Simulation summary

[PBEsol] Hf₃GeO₈ (P4̄m2): density = 9.491 g/cm³, mean distance to the nearest neighbour = 2.012 Å, lattice constant a = 3.511 Å, lattice constant c = 10.45 Å, mean distance from the Ge site to its 4 nearest neighbours = 1.971 Å
[PBEsol] W₂ZnCuO₈ (P2): density = 7.986 g/cm³, mean distance to the nearest neighbour = 1.876 Å, lattice constant a = 4.631 Å, lattice constant b = 5.735 Å, lattice constant c = 4.893 Å, β of the conventional cell = 91.72 °
[PBE] TaNb2C3 (C2/m), C2/m order: density = 9.906 g/cm³, mean distance to the nearest neighbour = 2.233 Å, lattice constant a = 5.486 Å, lattice constant b = 9.509 Å, lattice constant c = 5.490 Å, β of the conventional cell = 109.4 °
[r2SCAN] HfScW2Mo2 (Imm2): density = 11.95 g/cm³, mean distance to the nearest neighbour = 2.823 Å, lattice constant a = 5.330 Å, lattice constant b = 5.388 Å, lattice constant c = 7.581 Å, mean distance from the Sc site to its 16 nearest neighbours = 3.177 Å
[PBEsol] Co₃Ge₂ (P6̄m2): density = 8.589 g/cm³, mean distance to the nearest neighbour = 2.303 Å, lattice constant a = 3.872 Å, lattice constant c = 4.796 Å, mean distance from the Co site to its 11 nearest neighbours = 2.491 Å
[r2SCAN] HfNbN2 (P-6m2): density = 11.24 g/cm³, mean distance to the nearest neighbour = 2.225 Å, lattice constant a = 3.036 Å, lattice constant c = 5.542 Å, mean distance from the Nb site to its 6 nearest neighbours = 2.215 Å
[r2SCAN] Pb₈Se₇Te (C2/m): density = 8.056 g/cm³, mean distance to the nearest neighbour = 3.092 Å, lattice constant a = 15.24 Å, lattice constant b = 8.797 Å, lattice constant c = 7.625 Å, β of the conventional cell = 109.5 °
[PBE] vacancy-ordered double perovskite rubidium hafnium chloride (Fm3̄m): density = 3.275 g/cm³, mean distance to the nearest neighbour = 2.740 Å, lattice constant a = 10.45 Å, mean distance from the Hf site to its 6 nearest neighbours = 2.467 Å